Simulation summary

Si0.5Ge0.5(100) with dimer Si sites terminated by OH and dimer Ge sites by H, in a side-to-side alternating pattern along the row, reaction O-H* + SiH3(NiPr2) → O-SiH3* + HNiPr2 (first ligand exchange), surface cell area 1.22 nm² by HSE06-D3(BJ)//r2SCAN+rVV10 (remark: r2SCAN+rVV10 missed its lab check on barriers; one random arrangement of the alloy) -> forward reaction barrier from the adsorbed state 0.40 eV, E_TS − E(separated reactants) -0.37 eV, backward barrier from the adsorbed products 0.90 eV, max(E_j − E_i) over all states i and later states j of the reaction path, including the desorbed state 0.40 eV
a-Zr2Al2O7, one triplet O2 molecule, most stable site in a single supercell, center 2.56 Å from the nearest unperturbed host atom, shortest guest–host distance d(O–Al) = 2.24 Å, static by r2SCAN+rVV10 (remark: a learned potential made the glass; the search can miss sites where the gas takes an electron or reacts) -> harmonic vibrational frequency of the guest's highest mode with the glass atoms frozen 1500 1/cm, 2nd highest harmonic vibrational wavenumber of the guest in the rigid glass 290 1/cm, 3rd highest harmonic frequency of the guest (host atoms fixed) 260 1/cm, harmonic vibrational frequency of the guest's 4th highest mode with the glass atoms frozen 230 1/cm, harmonic vibrational frequency of the guest's 5th highest mode with the glass atoms frozen 210 1/cm, harmonic vibrational frequency of the guest's 6th highest mode with the glass atoms frozen 120 1/cm
hexagonal Co in P63/mmc, cleavage fracture on a (0001) plane decorated with Au_Co substitutional defects, Au areal density 4.78 nm⁻², i.e. 1 per 4 in-plane primitive cells, uncharged cell, interlayer spacing 1.98 Å at the cut by DFT-PBEsol -> rigid-body separation energy E_sep at a crack opening of 0.25 Å 0.397 J m⁻², rigid-body separation energy E_sep at a crack opening of 0.45 Å 0.997 J m⁻², rigid-body separation energy E_sep at a crack opening of 0.51 Å 1.190 J m⁻², rigid-body separation energy E_sep at a crack opening of 0.65 Å 1.638 J m⁻², rigid-body separation energy E_sep at a crack opening of 0.9 Å 2.365 J m⁻², rigid-body separation energy E_sep at a crack opening of 1.4 Å 3.400 J m⁻²
Ta replacing Ti at the Si-terminated 3C-SiC(111)/C54 TiSi2(001) coincidence interface, a single solute atom per 0.59 nm², 3:7 in-plane cell ratio, misoriented by 10.7°, SiC strained 1.6%/1%, shortest axis taken as a and longest as c by DFT (r2SCAN) (remark: this method missed its lab check; an idealized interface, with no sites tried inside the SiC) -> free-surface minus interface segregation energy per solute atom (Rice-Wang, negative = embrittling), with the solute on the TiSi2 fracture surface 0.01 eV, change in Griffith work of interfacial separation due to the solute, per unit area, solute on the TiSi2 free surface after cleavage 0.00 J m⁻²
bare TiN(100) surface, surface N atom (bonded to 5 Ti, and to Al of the adsorbate; level with the adsorbate-free surface's top heavy atom) beside the adsorbed product of the step AlMe2Cl → AlMeCl* + Me*, coverage 0.86 × 10¹⁴ cm⁻² by r2SCAN+rVV10 (remark: the program warned about the relaxation's electronic state; the product may have lower forms) -> N-Ti bond length (min) 2.12 Å, N-Ti bond length (max) 2.26 Å, substrate–adsorbate bond distance d(N–Al) 1.95 Å
excess chlorine atom in a-Ru72B28, lowest-energy site, averaged over cells by DFT (r2SCAN) (remark: a most stable site has a host atom moved to another place, and a lower one may have been missed; a learned potential made the glass) -> closest host-atom distance from Cl 2.29 Å, Cl coordination number 6
the gas-phase protolysis SiH2Cl2 + PH3 → PH2SiH2Cl + HCl by transition-state theory with Eckart tunneling on PBE0-D3(BJ)//ωB97X-D3(BJ) (remark: the same calculation in ωB97M-V missed its lab check on rates) -> log₁₀ of the rate coefficient in cm³ molecule⁻¹ s⁻¹ at 100 °C in the high-pressure limit -30.7, log₁₀ of the rate coefficient in cm³ molecule⁻¹ s⁻¹ at 200 °C in the high-pressure limit -26.9, log₁₀ of the rate coefficient in cm³ molecule⁻¹ s⁻¹ at 300 °C in the high-pressure limit -24.4, log₁₀ of the rate coefficient in cm³ molecule⁻¹ s⁻¹ at 400 °C in the high-pressure limit -22.6
amorphous In-Ga-Zn-O (In:Ga:Zn = 3:2:1), In atom (bonded to 6 O; 3.23 Å from the defect) at an O vacancy holding two H (charge 0; as two H on metals; the missing O was bonded to 2 In and 1 Ga; nearest metals Ga at 2.0 Å, In at 2.0 Å, In at 2.2 Å, Ga at 3.2 Å and Ga at 3.4 Å) by DFT (r2SCAN) (remark: such values missed their lab check, which had only other elements; a learned potential made the glass) -> ¹¹⁵In NQCC (C_Q) -186 MHz, EFG asymmetry parameter η 0.64